rev-vdW-DF2 predicts that adsorbed TaBr5 on Al-terminated Al3Ta(110) (remark: this method missed its lab check on binding energies) has a harmonic ΔG_ads at 200 °C, 10 Pa of -0.97 eV, a harmonic ΔG_ads at 300 °C, 10 Pa of -0.70 eV and a harmonic ΔG_ads at 400 °C, 10 Pa of -0.43 eV. HSE06 hybrid DFT predicts that a P–vacancy defect pair (P_{Si}–v_{Si}) in 4H-SiC in P63mc, #186 (4H polytype, charge 0, spin 3/2, on the hexagonal site of Si and the quasi-cubic site of Si, about Cs symmetry, nucleus: Si with 4 C at 1.84 to 1.90 Å, 3.71 Å from the atom with the most spin, mean of 2 alike) has a N↑ − N↓ in the atom's Voronoi cell of 0.010 electrons, a PAW-sphere s spin population of the atom of -0.003 electrons, a p contribution to the site's PAW-sphere spin magnetisation of -0.006 electrons and a Nd↑ − Nd↓ in the atom's PAW sphere of 0.011 electrons. PBE0-D3(BJ) gives gaseous Si(tBu)(NMe2)3 a dipole moment μ of 0.39 D, a highest occupied molecular orbital eigenvalue, ε_HOMO of -6.00 eV, a calculated E_LUMO − E_HOMO of 5.74 eV, a ZPE correction to the electronic energy of 974.6 kJ mol⁻¹, a standard molar entropy at 298 K of 594 J/(mol K) and a harmonic IR peak position of the most intense band of 1019 cm^-1. r²SCAN-D4//ωB97X-D3(BJ) gives the GaH(NH3) + H⁺ + 2e⁻ channel in the electron ionization of gas-phase GaH2(NH3) (remark: not checked against measurements) a thermodynamic threshold energy at 0 K of 15.74 eV. HSE06 hybrid DFT gives Te on the Sb site (Te_{Sb}) in GaSb (remark: this method missed its lab check) a maximum stable charge state of 1 e and a q_min (lowest stable charge state) of 0.00 e. LAK on r²SCAN geometries predicts that an H atom (nearest O at 0.994 and 2.52 Å; its O has Ga at 1.86 Å (which has 5 O), In at 2.14 Å (5 O)) at interstitial H (charge 0; as a hydroxyl; nearest metals Ga at 2.1 Å, Ga at 2.4 Å, In at 2.7 Å, Ga at 2.7 Å and Ga at 3.3 Å) in amorphous indium gallium oxide with an atomic In:Ga ratio of 1:5 (remark: a learned potential made the glass; this form is never the stable one in HSE06) has an integrated s spin density within the atom's PAW sphere of -0.004 electrons. r2SCAN meta-GGA predicts that β-Ga2O3 (space group C2/m) doped with 6.3×10²⁰ cm⁻³ Cl substituting for 1.11% of the O (periodic array of neutral dopants, site beside 3 Ga (1 of them tetrahedral), at the undoped r2SCAN lattice, no spin-orbit coupling) (remark: not checked against measurements) has a n/ND of 1. B2GP-PLYP-D3(BJ)//ωB97X-D3(BJ) predicts that the gas-phase dissociation Si(iPr)F2 → Si(iPr)F + F (remark: not checked against measurements) has a bond dissociation energy D_0 of 5.25 eV. ωB97M-V//ωB97X-D3(BJ) gives gaseous As2 (name: diarsenic) a ground-state 2S + 1 value of 1. rev-vdW-DF2 on r²SCAN+rVV10 geometries predicts that the reaction Si-N + NH3 → Si-NH2 + H-N of one molecule with one Si-N bond in Si46N32C26H28 model of a-SiCN:H at 21 at% H (mean over 3 typical bonds) (remark: the same calculation in r2SCAN+rVV10 missed its lab check on reaction energies; the glass is a bond-switching model; this glass's gap and easiest reactions may be those of defects; many such bonds gave no path; at some sites the attacked bond doesn't fully break) has a reaction energy relative to the gas-phase molecule and the pristine glass (negative = exothermic) of 1.62 eV. HSE06 hybrid DFT predicts that Sn on S's site in free-standing monolayer 2H-WS2 (remark: such sites, shapes and spins missed their lab check) has a μ_spin, net, at charge -1 of 1 Bohr magnetons, a nearest-neighbour Sn–W distance in charge state -1 of 2.89 Å, a Bader charge on Sn (q = -1) of 0.39 e, a μ_spin, net, at charge -2 of 0.0 Bohr magnetons, a nearest-neighbour Sn–W distance in charge state -2 of 2.85 Å and a Bader charge on Sn (q = -2) of 0.25 e. r²SCAN+rVV10 predicts that Sr-substituted m-phase ZrO2 (P21/c) with a Sr cation fraction of 3.12% and a compensating O-vacancy fraction of 1.56% (stress-free, one quasi-random Zr31SrO63 cell) has a Q_Bader(Sr), mean of 1.59 e, a Q_Bader(Zr), mean of 2.68 e and a Q_Bader(O), mean of -1.34 e.